Within r2SCAN on HSE06 geometries, Mo on Al's site in wurtzite AlN in P63mc (charge -1, spin 2, about C1 symmetry, nucleus: N with 3 Al at 1.82 to 1.84 Å and 1 Mo at 2.18 Å, 2.18 Å from the atom with the most spin) (remark: the sign means little, as η is near 1) is found to have a ¹⁴N quadrupole coupling constant e²qQ/h of 0.32 MHz.
Within r2SCAN on HSE06 geometries, the Si_B–v_B complex in hexagonal BN (at the measured lattice, charge -3, spin 1/2, about C1 symmetry, nucleus: N with 2 B at 1.43 Å and 1 Si at 1.80 Å, 1.8 Å from the atom with the most spin) is found to have a ¹⁴N quadrupole coupling constant e²qQ/h of -0.70 MHz and a Voronoi atomic spin population ρ of 0.049 electrons.